## Y3AgCu2 (space group P4/mmm), (110) surface, 7.4 Å film
PBEsol results
density of states within about 0.2 eV of the Fermi level: 0.909 states/eV per atom

## TaZrC2 (space group #59), (010) surface plane, 6.8 Å thick
mBEEF results
density of states within about 0.2 eV of the Fermi level: 0.282 states/eV per atom

## IrNi2Sb6 (space group P-31m)
HSE06 results
density of states within about 0.2 eV of the Fermi level: 0.235 states/eV per atom

## Y4C2Te, film with its surfaces parallel to the (11-20) planes, roughly 7 angstroms thick, using the ordered phase's crystallographic axes
r2SCAN results
density of states within about 0.2 eV of the Fermi level: 0.272 states/eV per atom

## BaZn2AlSn (space group I4mm)
HSE12+SOC results
density of states within about 0.2 eV of the Fermi level: 0.278 states/eV per atom

## hexagonal SnNi3, (10-10) surface plane, 4.5 Å thick
HSE06 results
density of states within about 0.2 eV of the Fermi level: 0.518 states/eV per atom

## Rh3MnZr4 (space group #123), (110) surface plane, 9.1 Å thick
PBEsol results
remark: doubtful
density of states within about 0.2 eV of the Fermi level: 0.771 states/eV per atom

## MnNiP (space group P4/nmm)
PBEsol results
density of states within about 0.2 eV of the Fermi level: 0.532 states/eV per atom
spin polarisation near the Fermi level: -72.42 %
shear modulus (Hill average): 97.15 GPa
Young's modulus (Hill average): 252.8 GPa
elastic constant C11: 305.1 GPa
elastic constant C12: 168.1 GPa

## Pd5Mo (space group #189), (10-10) surface plane, 8.3 Å thick
PBEsol results
density of states within about 0.2 eV of the Fermi level: 1.051 states/eV per atom

## Ta4CN (space group C2/m), (010) surface, 9.3 Å film
HSE06 results
density of states within about 0.2 eV of the Fermi level: 0.389 states/eV per atom

## CsCl-type ZnRh, (110) surface plane, 14.7 Å thick
r²SCAN+SOC results
remark: doubtful: the k-mesh, or the interpolation on it, may be too coarse
density of states within about 0.2 eV of the Fermi level: 0.668 states/eV per atom

## L11-ordered CuAu, (11-20) surface plane, 12.7 Å thick
HSE06 results
density of states within about 0.2 eV of the Fermi level: 0.253 states/eV per atom

## Ni3Pd2Co2 (space group #44), (010) surface plane, 8.8 Å thick
PBEsol results
density of states within about 0.2 eV of the Fermi level: 1.316 states/eV per atom
spin polarisation near the Fermi level: -75.29 %
largest spin moment on one atom: 2.014 μB

## Ti2Al5 (space group C2/m)
LDA results
density of states within about 0.2 eV of the Fermi level: 0.609 states/eV per atom

## Mn2WTa3 (space group #123)
SOGGA results
density of states within about 0.2 eV of the Fermi level: 0.599 states/eV per atom

## NiPdCo4 (space group #187)
HSE06 results
density of states within about 0.2 eV of the Fermi level: 0.331 states/eV per atom
spin polarisation near the Fermi level: -31.20 %
largest spin moment on one atom: 2.159 μB

## Cu3O2F2 (space group #14), (010) surface plane, 12.0 Å thick
PBEsol results
remark: doubtful: two programs disagree under PBEsol
density of states within about 0.2 eV of the Fermi level: 0.326 states/eV per atom
spin polarisation near the Fermi level: -38.23 %
largest spin moment on one atom: 0.496 μB

## InRu2Ta (space group #225), (110) surface plane, 6.7 Å thick
BEEF-vdW results
remark: doubtful
density of states within about 0.2 eV of the Fermi level: 0.866 states/eV per atom

## ReMo2S5Te (space group #8)
rVV10 results
density of states within about 0.2 eV of the Fermi level: 0.429 states/eV per atom
shear modulus (Hill average): 26.49 GPa
Young's modulus (Hill average): 66.82 GPa
Poisson's ratio (Hill average): 0.261

## NiCoRu (space group #12), (100) surface plane, 20.9 Å thick
PBEsol results
density of states within about 0.2 eV of the Fermi level: 1.397 states/eV per atom
spin polarisation near the Fermi level: -5.35 %
largest spin moment on one atom: 1.214 μB

## WV2Si2 (space group #127), (100) surface plane, 9.7 Å thick
r²SCAN+SOC results
density of states within about 0.2 eV of the Fermi level: 0.686 states/eV per atom

## HfSrSb2 (space group #166)
PBEsol results
density of states within about 0.2 eV of the Fermi level: 0.229 states/eV per atom
mean Fermi velocity: 6.305 10⁵ m/s

## Nb2TaC3 (space group #129), (100) surface plane, 9.4 Å thick
HISS+SOC results
density of states within about 0.2 eV of the Fermi level: 0.212 states/eV per atom

## ZrIr (space group Cmcm), (001) surface, 6.5 Å film
HSE06 results
density of states within about 0.2 eV of the Fermi level: 0.451 states/eV per atom

## V3Cr4 (space group R3m), (11-20) surface, 10.1 Å film
r2SCAN results
density of states within about 0.2 eV of the Fermi level: 0.885 states/eV per atom

## PtRuP, film with its surfaces parallel to the (110) planes, ~8 Å thick, outermost Pt replaced by Ir
HSE06 results
density of states within about 0.2 eV of the Fermi level: 0.395 states/eV per atom

## IrRu2Si3 (space group #123), (110) surface plane, 8.3 Å thick
r2SCAN results
remark: doubtful
density of states within about 0.2 eV of the Fermi level: 0.245 states/eV per atom

## MnFeGe (space group Pmmn), (010) surface, 7.5 Å film
r2SCAN results
density of states within about 0.2 eV of the Fermi level: 0.667 states/eV per atom
spin polarisation near the Fermi level: -44.29 %
largest spin moment on one atom: 4.043 μB

## Co2TaB4 (space group #71), (100) surface plane, 7.6 Å thick
PBEsol results
density of states within about 0.2 eV of the Fermi level: 0.507 states/eV per atom

## Rh2YAs2 (space group #129), (100) surface plane, 6.2 Å thick
PBEsol results
density of states within about 0.2 eV of the Fermi level: 0.814 states/eV per atom

## RhIr3 (space group #221), (111) surface plane, 17.6 Å thick
r2SCAN results
remark: doubtful
density of states within about 0.2 eV of the Fermi level: 1.062 states/eV per atom

## CeCuOTe (space group P4/nmm), (100) surface, 8.1 Å film
LDA results
density of states within about 0.2 eV of the Fermi level: 2.161 states/eV per atom
spin polarisation near the Fermi level: 90.65 %
largest spin moment on one atom: 0.890 μB